First-principles data

When the V_Cd× defect (site 1 of 3) in Cd₅HgTe₆ (space group R3) (supercell size: 24 atoms) is calculated with r2SCAN+rVV10 (remark: doubtful: the moment doesn't fit the electron count, so bands are partly filled on this k-mesh), the total magnetization of the cell is 1.177 Bohr magnetons and the largest local spin magnetic moment μ_spin is 0.156 Bohr magnetons.
When the V_O× defect (site 4 of 8) in BiMn₇O₁₂ (space group Cm) (supercell size: 40 atoms) is calculated with HSE06 hybrid DFT, the total magnetization of the cell is 57.97 Bohr magnetons and the largest local spin magnetic moment μ_spin is 4.154 Bohr magnetons.
When the Rh_Ag defect in chalcopyrite AgAlS₂ (substituted fraction x = 1/10) is calculated with r2SCAN meta-GGA, the total magnetization of the cell is 2 Bohr magnetons and the largest local spin magnetic moment μ_spin is 1.382 Bohr magnetons.
When the As_O defect (site 1 of 3) in NaH₃N₂C₂O₃ (space group P2₁/m) (substituted fraction x = 1/12) is calculated with DFT-LDA, the total magnetization of the cell is 1 Bohr magnetons and the largest local spin magnetic moment μ_spin is 0.331 Bohr magnetons.
When the C_As defect (site 1 of 2) in RuAsSe (space group P2₁) (substituted fraction x = 1/12) is calculated with r2SCAN meta-GGA, the total magnetization of the cell is 1 Bohr magnetons and the largest local spin magnetic moment μ_spin is 0.268 Bohr magnetons.
We ran MS-B86bl on Nb₂Si₂₅C₂₇ (space group R3m) (dopants far apart) (remark: doubtful: the moment doesn't fit the electron count, so bands are partly filled on this k-mesh) and found that its total magnetization of the cell is 0.695 Bohr magnetons and its largest local spin magnetic moment μ_spin is 0.257 Bohr magnetons.
When the Si_O defect (site 1 of 2) in Ta₂VO₆ (space group P4₂/mnm) (substituted fraction x = 1/24) is calculated with GGA-PBEsol (remark: not the ground state; doubtful: the moment doesn't fit the electron count, so bands are partly filled on this k-mesh), the total magnetization of the cell is 9.605 Bohr magnetons and the largest local spin magnetic moment μ_spin is 1.976 Bohr magnetons.
When the Ge_Bi defect in Ba₂SrNBi (space group P2/m) (substituted fraction x = 1/6) is calculated with HSE06 hybrid DFT (remark: doubtful), the total magnetization of the cell is 0.250 Bohr magnetons and the largest local spin magnetic moment μ_spin is 0.081 Bohr magnetons.